Simulation summary

Crystal & Symmetry & System & Functional & Work function φ [eV] \\
\hline
ordered YMg0.75Zn0.25 & P4/mmm & (104)-oriented surface & r2SCAN & 3.6 \\
Hg8Bi & P-1 & (11-1) surface & r2SCAN+rVV10 & 4.3 \\